HSE06 predicts that F on O's site next to a vacancy of Al in α-Al2O3 (R-3c) (in its lowest form at each charge) (remark: not checked against measurements) has a transition level ε(0/-) measured from the VBM of 1.55 eV, a d(E_T − E_V)/dp, 0/-1 level of 0 meV/GPa and a shift per unit pressure of the (0/-1) trap depth measured from the conduction band edge, E_C − E_T of 52 meV/GPa. r2SCAN+rVV10 with spin–orbit coupling predicts that a single Se-for-W substitution in a freestanding 2H-WSe2 monolayer strained in plane to ε_xx = ε_yy = −2% (remark: an unsure charge correction; such values missed their lab check) has a transition level ε(-/2-) measured from the VBM of 1.94 eV, a transition level ε(-/2-) measured down from the CBM of -0.52 eV and an ε(-1/-2) vs. vacuum of -3.08 eV. r2SCAN with HSE06 band edges gives Ag on In's site in ZnInGaO4 (R3m) (remark: less sure for a partly filled d or f shell; the host's gap may be too narrow) a transition level ε(2+/+) measured from the VBM of 0.58 eV, a transition level ε(2+/+) measured down from the CBM of 2.44 eV, a transition level ε(+/0) measured from the VBM of 1.07 eV, a transition level ε(+/0) measured down from the CBM of 1.95 eV, a transition level ε(0/-) measured from the VBM of 2.11 eV and a transition level ε(0/-) measured down from the CBM of 0.92 eV. r²SCAN predicts that substitutional N on the O site in amorphous In-Zn-O (In:Zn = 1:3) (at an O site originally bonded to Zn at 1.95 Å, Zn at 2.00 Å, Zn at 2.03 Å, In at 2.05 Å) (remark: a learned potential made the glass; not checked against measurements, and a related check on crystals missed; one site in one model) has a transition level ε(+/-) measured from the VBM of 0.30 eV. dielectric-dependent range-separated hybrid r2SCAN gives Janus 2H WSSe monolayer (no substrate) with substitutional W_Se (remark: such values missed their lab check) a transition level ε(2+/+) measured from the VBM of -0.21 eV, a transition level ε(2+/+) measured down from the CBM of 2.97 eV, an ε(+2/+1) vs. vacuum of -6.32 eV, a transition level ε(+/0) measured from the VBM of 1.11 eV, a transition level ε(+/0) measured down from the CBM of 1.65 eV and an ε(+1/0) vs. vacuum of -5.00 eV. DD-RSH-CAM predicts that Sc replacing Sn in rutile O2Sn (P42/mnm) (remark: less sure for a partly filled d or f shell; a lower state may be missing; the carriers may be the host's own; a charge may not be stable; the host's gap may be too wide; this method missed its lab check) has a transition level ε(+/0) measured from the VBM of 1.09 eV and a transition level ε(+/0) measured down from the CBM of 3.05 eV. DD-r2SCAN gives an oxygen divacancy in monoclinic Ga2O3 (on the O site with 3 Ga neighbours at a mean 1.91 Å and the O site with 4 Ga neighbours at a mean 2.01 Å, net spin 1 μB at charge +3 and 0 μB at charge +2, in a metastable form at charge +2) (remark: one charge is never the lowest (negative U); the pair isn't bound at some charges) a transition level ε(3+/2+) measured from the VBM of 2.53 eV and a transition level ε(3+/2+) measured down from the CBM of 3.01 eV. DD-RSH-CAM predicts that a Mo interstitial in anatase O2Ti (remark: a lower state may be missing; less sure for a partly filled d or f shell; this method missed its lab check) has a transition level ε(5+/4+) measured from the VBM of 3.00 eV and a transition level ε(5+/4+) measured down from the CBM of 1.66 eV.